Formula & Symmetry & lab value & Theory & Remark & Formation energy per atom [eV/atom] \\
\hline
Na$_2$PdH$_6$ & Fm$\bar{3}$m & - & MS1 & - & -0.3 \\
Mg$_3$Zn$_3$Y$_4$Mn$_2$ & I4/mmm & - & PET-OMat-S (machine-learned potential) & - & 0.0 \\
GaAlAs$_2$ & Pmm2 & - & r²SCAN-L & - & -0.5 \\
indium niobate (InNbO$_4$) & I$\bar{4}$m2 & - & PBEsol & - & -2.2 \\
CsReCl$_6$ & R$\bar{3}$ & - & rev-vdW-DF2 & doubtful: it includes the strain energy of another functional's geometry & -1.2 \\
Ta$_2$Co & I4/mcm & - & HSE06 & doubtful: it includes the strain energy of another functional's geometry & -0.1 \\
PdPt$_2$Se$_6$ & R$\bar{3}$ & - & rVV10 & - & -0.3 \\
dihafnium silicide (Hf$_2$Si) & I4/mcm & formation enthalpy -190 kJ/mol, or -0.65 eV/atom (298 K) & r²SCAN+SOC & - & -0.8 \\
Cr$_2$MoRu & R$\bar{3}$m & - & MACE-MPA-0 (machine-learned potential) & - & 0.2 \\
MgHf2Ti & P4/mmm & - & LAK & - & 0.1 \\
TaTiN2 & Cmc21 & - & AM05 & - & -1.6 \\
MoNi$_3$ & Pm$\bar{3}$n & - & OFR2 & - & 0.0 \\
Zn$_2$ScPd$_2$ & C2/m & - & LDA & - & -0.6 \\
stannite ZnAg2GeS4 & - & ZnAg2GeS4 (phase not stated): formation enthalpy -449.2 kJ/mol (298.15 K, from equilibrium with GeS, GeS2 and ZnS, extrapolated from about 500 K, EMF of galvanic cells) & PBEsol & - & -0.4 \\
K$_2$CdSnS$_3$Se & Cm & - & PBEsol & - & -0.8 \\
Mg$_3$AgAl$_3$Ge$_2$ & P$\bar{6}$2m & - & revTPSS & - & -0.2 \\